Computed values

* OH-terminated anatase TiO2(001) (4.7 terminal OH nm⁻²), surface O atom (bonded to N of the adsorbate; 1.1 Å above the adsorbate-free surface's top heavy atom) beside reacted NF3 (split into NO (with O from the slab, with no bond to the surface) and 3 × F (on Ti)), surface coverage 0.78 nm⁻²: r2SCAN+rVV10 (remark: the real surface's full reconstruction is left out; other products may be lower) distance from surface O to the bonded N atom of the adsorbate 1.09 angstrom